Compound; Case; Functional; Remark; Transition-state energy referenced to the vapor-phase reactant [eV]; Transition-state energy relative to that on the clean surface, both referenced to the gas phase [eV]
surface reaction MoCl4_ads → MoCl3_ads + Cl_ads on Mo(110) with 7.1 × 10¹⁴ cm⁻² of preadsorbed NH; 1.12 nm² cell; RPBE//rev-vdW-DF2; "the layer has a lower arrangement that the search missed; the layer rearranges into a higher form than its reference, and a lower one may exist; the search may have missed a lower arrangement of the layer"; -2.26; 1.17
reaction Ru(CH2CHCHCH2)(PhEt)* → Ru(cyclo[C(CHCH3)CHCHCHCHCH])(CH2CHCHCH2)* + H* on Ru(0001) precovered with 7.5 O per nm²; 1.59 nm² cell, PhEt: ethylbenzene; optB88-vdW//rev-vdW-DF2; the same calculation in rev-vdW-DF2 missed its lab check on clean surfaces' barriers; -2.00; 0.74